Calculated properties

HSE06@PBE gives an InI(001) slab (Cmcm) (9.3 Å slab) a calculated band gap of 2.33 eV.
SevenNet-l3i5 (machine-learned potential) gives GeSn2N4 (P21/m) a formation energy of 0.17 eV/atom.
PBE+D3(BJ) gives TaPtSe4 (C2/c) a calculated band gap of 0.00 eV.
PET-OMat-S (machine-learned potential) predicts that Sc3BTl (Pm-3m) has a highest zone-centre vibration of the computed cell of 510.9 cm⁻¹.
DFT (PBE) predicts that a Ta2O5(010) slab (Cmmm) (19.7 Å slab) has an electron affinity of 4.61 eV. In the lab, Ta2O5 (phase not stated) shows an electron affinity of 3.3 eV.
DFT (PBEsol) gives a 2D form of SnHf2Se6 an ionization energy of 5.73 eV.
DFT (PBEsol) predicts that a neutral Ta vacancy (16-fold site) in TaWCSi (P-1) (under +1.2% of biaxial strain in the (001) plane (on the ordered crystal's own axes), 24-atom cell) has a density of states within about 0.4 eV of the Fermi level of 0.402 states/eV per atom.
PET-OMat-S (machine-learned potential) gives the (10-11) surface of hexagonal GeSb2Te4 (R-3m) (11.2 Å film) a surface energy of 0.18 J/m2.
rev-vdW-DF2 gives SnGeSb4Te8 (P2/m) (remark: doubtful: the gap is so narrow that the bands may be crossed or inverted) a calculated smallest direct gap of 0.141 eV.
PET-OMat-S (machine-learned potential) predicts that a B2 RuTi(110) slab (Pm-3m) (12.9 Å slab) has a surface energy of 2.52 J/m2.
r2SCAN meta-GGA predicts that a rock-salt HfN(001) slab (13.5 Å slab) has a density of states within about 0.2 eV of the Fermi level of 0.257 states/eV per atom.
DFT (PBE) gives Mn substituting for Fe in FeCoPd2 (Pmmm) (1 in 8) a substitution energy of -0.20 eV.
DFT-LDA predicts that a NaAlSSe(11-20) slab (R3m) (16.2 Å slab) has a mean distance to the nearest neighbour of 2.473 Å, a distance between the film's outermost nuclei of 15.06 Å and a shortest distance between two atoms of 2.248 Å.
DFT (PBE) gives the (010) surface of GeSi2N4 (P21/m) (7.4 Å film) an electron affinity of 4.83 eV.
DFT (PBE) predicts that Ir substituting for Ta in LuTaO4 (P2/c) (1 in 4) has a lattice constant a of 4.989 Å, a lattice constant b of 5.723 Å, a lattice constant c of 5.272 Å, a mean distance from the doped site to its 6 nearest neighbours of 1.999 Å and a change in volume per atom of -0.475 %.
SevenNet-l3i5 (machine-learned potential) predicts that a W2Ag(11-20) slab (P-3m1) (6.9 Å slab) has a surface energy of 2.69 J/m2.